Simulation summary

Cs2AgRhCl6 [P-3m1, trigonal], -2% isotropic strain within the (10-10) plane | DFT (r2SCAN) | volume per atom: 29 A^3/atom
Ca4BiTeSBr [I-4m2, tetragonal] | hybrid DFT (HSE06) | volume per atom: 30 A^3/atom